Calculated properties

| formula | space group | system | functional | remark | surface energy [J/m2] |
|---|---|---|---|---|---|
| Hf2O8TiW(0 1 0) slab | Cmm2, orthorhombic | 10.1 Å film | PBEsol | - | 0.74 |
| Zr2PdGa | P4/mmm | (110) surface, 4.3 Å film | PBEsol | - | 1.70 |
| Ni3AgSn3 | Cm | (010) surface, 10.2 Å film | PET-OMat-S (machine-learned potential) | - | 0.94 |
| Cl6Cs2MnTl(1 1 0) slab | Fm-3m, cubic | 14.9 Å film | r2SCAN | - | 0.18 |
| Cl6MgRbRh(11-20) slab | P312, trigonal | 12.5 Å film | TM | doubtful: it includes the strain energy of another functional's geometry | 0.42 |
| Ba2Zn2Al | C2/m | (010) surface, 4.9 Å film | r2SCAN+SOC | doubtful: it includes the strain energy of another functional's geometry | 0.45 |
| Br6MgRbSb(11-20) slab | P312, trigonal | 14.1 Å film | PBEsol+D3 | doubtful: it includes the strain energy of another functional's geometry | 0.30 |
| Nb6Ru7Ta(1 0 0) slab | C2/m, monoclinic | 9.2 Å film | PBEsol | - | 2.85 |
| GaNbZr(1 0 0) slab | P4/nmm, tetragonal | 9.6 Å film | SevenNet-l3i5 (machine-learned potential) | - | 1.69 |
| Cu2GaTi3(1 0 1) slab | P4/mmm, tetragonal | 10.8 Å film | HSE06 | doubtful: it includes the strain energy of another functional's geometry | 2.07 |
| Pt2Si2Zn(1 1 0) slab | C2/m, monoclinic | 4.1 Å film | N12 | doubtful: it includes the strain energy of another functional's geometry | 1.47 |
| Cu3Pt(1 0 0) slab | I4/mmm, tetragonal | 5.6 Å film | PBEsol | - | 2.03 |
| BeCd3Te4(1 0 0) slab | I-42m, tetragonal | 15.7 Å film | vdW-DF3-opt2 | doubtful: it includes the strain energy of another functional's geometry | 0.77 |
| Ca2SF2 | P-3m1 | (11-20) surface, 9.7 Å film | r2SCAN+D3(BJ) | - | 0.95 |
| HgI4SnTl2(0 1 0) slab | C2/m, monoclinic | 4.6 Å film | MACE-MPA-0 (machine-learned potential) | - | 0.08 |
| KTe2Y(10-10) slab | R-3m, rhombohedral | 7.7 Å film | PBEsol | - | 0.63 |
| Hf2NiGe2 | C2/m | (010) surface, 7.8 Å film | LDA | doubtful: it includes the strain energy of another functional's geometry | 2.53 |
| L12 TiAl3 | Pm-3m | (111) surface, 11.4 Å film | MS-PBEl | doubtful: it includes the strain energy of another functional's geometry | 0.98 |
| RuSi2Ta2(0 0 1) slab | C2/m, monoclinic | 7.9 Å film | r2SCAN-L | doubtful: it includes the strain energy of another functional's geometry | 2.51 |
| N3RhSr3(0001) slab | P63/m, hexagonal | 13.1 Å film | PBEsol | - | 0.71 |
| BaPtTe | P63/mmc | (11-20) surface, 9.2 Å film | LDA | doubtful: it includes the strain energy of another functional's geometry | 0.71 |
| As2PdZr(1 0 0) slab | P4/nmm, tetragonal | 7.7 Å film | r2SCAN | - | 1.28 |
| CuHfTi(1 1 0) slab | I4mm, tetragonal | 6.4 Å film | PET-OMat-S (machine-learned potential) | - | 1.81 |
| Pd3Pt(1 0 0) slab | I4/mmm, tetragonal | 3.9 Å film | mBEEF | doubtful: it includes the strain energy of another functional's geometry | 1.57 |